First-principles data

Formula; Case; Functional; Remark; Relative energy of substitutional Si, referenced to the most stable Si state there [eV]
Si diffusion along the coincidence interface between Rh (111) and the Ta-terminated (0001) face of WC-type TaN; 16:13 coincidence cell, rotation angle 13.9°, TaN strained by 1.5% and 1.5%; DFT-PBEsol; "the same calculation in r2SCAN missed its lab check; an idealized interface"; 0.00